Simulation summary

Calculations on InFeIr2 [Pm-3m] with MACE-MPA-0 (machine-learned potential) yield a highest Γ-point phonon frequency of the simulation cell of 226.1 cm-1 and an energy difference ΔE with respect to the Fm-3m ordered configuration of -32.43 meV atom⁻¹. Calculations on InB3N4 [Amm2] with MS2 yield a directionally averaged hole effective mass (harmonic mean) of 0.576 m0. With DFT-PBEsol, we obtain for Ti3NbSiC2 [Cmcm] a compression modulus of 207 GPa. With DFT-HSE06, we obtain for WO3 [P4/nmm] a formation energy from the elements of -2.12 eV per atom. Experimentally, WO3 (P21/c) has a formation enthalpy of -201.45 kcal/mol (298 K, yellow form). With DFT-PBEsol, we obtain for MoNi5 [P-62m] a formation energy from the elements of -0.06 eV per atom. Calculations on TiNb3CN3 [P3m1] (-3.6% uniaxial strain along [11-20], other dimensions held) with vdW-DF3-opt2 yield a calculated Eg of 0.00 eV. Calculations on ordered Sn0.5Ge0.5Se [Pmmm] with SCAN+rVV10 yield an energy difference ΔE with respect to the C2/m ordered configuration of 23.20 meV atom⁻¹. Calculations on FeAl [R-3m] with PBEsol+SOC (remark: not the ground state) yield a net magnetic moment μ of 0.98 μ_B/atom.